Simulation summary

At the r2SCAN+rVV10 level, tetragonal NdPt2In7(001) surface (I4/mmm) shows a specific surface energy of 1.13 J/m².

According to r²SCAN, tetragonal AgZn2GaSe4(001) surface (I-42m) has a specific surface energy of 0.46 J/m².

At the r²SCAN level, trigonal FeCo4Ni4(01-13) surface (P-3m1) shows a specific surface energy of 2.21 J/m².

At the r²SCAN level, orthorhombic LuRuGe(201) surface (Pnma) shows a specific surface energy of 1.66 J/m².

According to r²SCAN, rhombohedral Mg2Rh3Si(12-32) surface (R-3m) has a specific surface energy of 1.71 J/m².

According to r2SCAN+D4, monoclinic C6N4(010) surface (P2_1/c) has a specific surface energy of 0.16 J/m².

According to r²SCAN, the (001) face of monoclinic Mg2O(SO4) (C2/m) has a specific surface energy of 0.55 J/m².

At the r²SCAN level, monoclinic LaV3O9(101) surface (P2_1/m) shows a specific surface energy of 0.53 J/m².

According to r²SCAN, monoclinic Ca2As3(10-2) surface (P2/c) (remark: may be polar) has a specific surface energy of 0.60 J/m².

According to r²SCAN, the (11-22) surface of Zr5Al3N (P63/mcm) has a specific surface energy of 1.78 J/m².

At the r2SCAN+rVV10 level, the (11-20) surface of wurtzite HgS (P63mc) shows a specific surface energy of 0.28 J/m².

At the r2SCAN+rVV10 level, monoclinic KSbS2(11-2) surface (C2/c) shows a specific surface energy of 0.33 J/m².

At the r²SCAN level, hexagonal ScPt2B(11-20) surface (P6_222) shows a specific surface energy of 1.85 J/m².

At the r²SCAN level, orthorhombic MnPd5(131) surface (Cmmm) shows a specific surface energy of 1.54 J/m².

At the r²SCAN level, monoclinic Li2SO4·H2O(10-1) surface (P2_1) shows a specific surface energy of 0.31 J/m².

At the r²SCAN level, orthorhombic Sc6Co2Ge(010) surface (Immm) (non-spin-polarized) shows a specific surface energy of 1.46 J/m².